Calculations on hexagonal Ni<sub>6</sub>In<sub>2</sub>SnSb(11-20) [P-6m2] (6.2 Å film) with PBEsol yield a surface formation energy of 1.3 J m⁻².
Calculations on the (100) surface of Pd3Ag4 [Immm] (4.2 Å film) with HSE06 (remark: doubtful: it includes the strain energy of another functional's geometry) yield a surface formation energy of 1.2 J m⁻².
Calculations on the (11-20) surface of AgCu3 [R-3m] (4.0 Å film) with EAM (force field) yield a surface formation energy of 1.3 J m⁻².
Calculations on hexagonal Mn<sub>6</sub>Ge<sub>2</sub>P(10-10) [P-62m] (16.4 Å film) with r²SCAN+rVV10 (remark: doubtful: it includes the strain energy of another functional's geometry) yield a surface formation energy of 2.0 J m⁻².
Calculations on trigonal HgZn<sub>3</sub>STe<sub>3</sub>(11-20) [P3m1] (10.6 Å film) with r2SCAN yield a surface formation energy of 0.1 J m⁻².
Calculations on tetragonal LaNiGe(100) [P4/nmm] (10.5 Å film) with PBEsol yield a surface formation energy of 1.1 J m⁻².
With r²SCAN+SOC, we obtain for the (100) surface of Zr2TaGe2 [P4/mbm] (3.5 Å film) a surface formation energy of 2.4 J m⁻².
With PET-OMat-S (machine-learned potential), we obtain for tetragonal Ti<sub>2</sub>NbC<sub>2</sub>N(110) [I4mm] (13.0 Å film) a surface formation energy of 1.2 J m⁻².
With PBEsol, we obtain for cubic ScPdAuZn(110) [F-43m] (9.0 Å film) a surface formation energy of 1.3 J m⁻².
With WC, we obtain for the (11-20) surface of K6AsBi [P-6m2] (8.9 Å film) (remark: doubtful: it includes the strain energy of another functional's geometry) a surface formation energy of 0.3 J m⁻².
Calculations on cubic Pd<sub>4</sub>Al(001) [P2<sub>1</sub>3] (13.2 Å film) with PBEsol yield a surface formation energy of 1.9 J m⁻².
Calculations on monoclinic V<sub>8</sub>Mo<sub>3</sub>(100) [C2/m] (10.7 Å film) with r2SCAN yield a surface formation energy of 3.0 J m⁻².